Computed values

CuGePSe (R3m)
functional: N12
density of states within about 0.4 eV of the Fermi level: 0.200 states/eV per atom

Sn2Zr3Se8 (C2/m), (110) surface, 20.0 Å film
functional: r²SCAN
electron affinity: 4.55 eV

NiAl₂, (100) slab, around 13 Å thick, {111} surface in the parent cubic setting, substitutional Si on the outermost Al sites
functional: DFT-LDA
remark: doubtful
density of states within about 0.2 eV of the Fermi level: 0.427 states/eV per atom

triclinic In₄Ga₂As₃Sb₃ (P1), Zn_Ga (next to 1 As and 3 Sb), sublattice concentration 1/6
functional: GGA-PBEsol
calculated gap between filled and empty levels: 0.000 eV

tetragonal Sr₂AsBr (I4₁/amd)
functional: r²SCAN
hole mass (harmonic mean over directions): 0.641 m_e
shear modulus (Hill average): 21.21 GPa
Young's modulus (Hill average): 51.90 GPa
elastic constant C11: 87.66 GPa
elastic constant C12: 14.92 GPa
elastic constant C13: 13.22 GPa

monoclinic Mg₂GaGe (P2₁/m), (010) facet, thickness t = 7.9 Å
functional: SOGGA
work function: 4.10 eV

trigonal TiPt₄S₃Se₇ (P3m1), neutral V_Se (site 1 of 7), 45-atom host supercell
functional: r²SCAN
remark: doubtful: the average over energy may be far from the value at the Fermi level itself, and can even change the other way
density of states within about 0.4 eV of the Fermi level: 0.247 states/eV per atom

Zr4Al (I4/m), (001) surface, 8.5 Å film
functional: TM
work function: 3.77 eV